First-principles data

When a (10-14)-oriented surface of ScMg2Au3 intermetallic (space group P-3m1) is calculated with DFT (r2SCAN), the work function is 3.92 eV.
We ran r2SCAN+rVV10 on the thallium zinc telluride Tl2ZnTe2 (space group C2/c) and found that its density is 7.52 g/cm³ and its cohesive energy is 2.65 eV/atom.
We ran RPBE on a (105)-oriented surface of RhPd2 intermetallic (space group I4/mmm) and found that its work function is 4.75 eV.
When a (20-1)-oriented surface of hafnium nickel germanide Hf3NiGe3 (space group C2/m) (spin polarization neglected) is calculated with DFT (r2SCAN), the work function is 4.44 eV.